Calculated properties

Crystal & Symmetry & Functional & ρ [g/cm^3] & Average distance from each atom to its closest neighbor [Å] & Length of lattice vector a [Å] & Lattice parameter c [Å] & Mean distance d_avg of the 9 nearest atoms from the Ge site [Å] \\
\hline
tetragonal LaScGe & No. 139 & PBEsol & 5.728 & 2.980 & 4.306 & 16.04 & 3.058 \\